According to HSE06, N incorporated on the O sublattice (N_{O}) in bixbyite In2O3 (charge 0, spin 1/2, about C1 symmetry, nucleus: In with 5 O at 2.14 to 2.27 Å and 1 N at 2.18 Å, 2.18 Å from the atom with the most spin) (remark: the isotropic part lacks core polarization) has a principal ¹¹⁵In hyperfine value (smallest in size) of -156 MHz, a principal ¹¹⁵In hyperfine value (middle in size) of -159 MHz and a principal ¹¹⁵In hyperfine value (largest in size) of -168 MHz.